compound, space group, method, result
SnAuTi, P63mc, DFT-r2SCAN, Sn 5p PDOS per atom integrated over occupied states 3.2; occupied Sn 5p band centre relative to E_F -3.87 eV
LaPb2KBr8, P2/m, r2SCAN + spin-orbit coupling, VB spin splitting 0.00 meV; k-linear spin-splitting coefficient of the valence band 0.00 eV Å; spin-splitting energy ΔE (CB) 0.00 meV; k-linear conduction-band spin-splitting coefficient 0.00 eV Å